Task: estimate the DFT (r2SCAN) result for Hf₃Rh₃SiGe₂ (space group P-6) (remark: doubtful: the cell and its end members may not have kept one structure).
Answer: energy of mixing ΔE_mix (reference states: HfRhGe and HfRhSi, both in space group P-62m) -1.997 meV atom⁻¹